DFT results

compound, space group, system, theory, remark, result
cubic SnCoFe2, F-43m, Cl interstitial, DFT-r2SCAN, with the framework broken, interstitial chlorine binding energy -4.43 eV
γ-Ca2SiO4, Pnma, Cl interstitial, DFT-r2SCAN, -, interstitial chlorine binding energy -1.86 eV; relaxation volume of one Cl interstitial 15.6 Å³; Cl-induced change in net cell magnetic moment (one atom added) 1 μ_B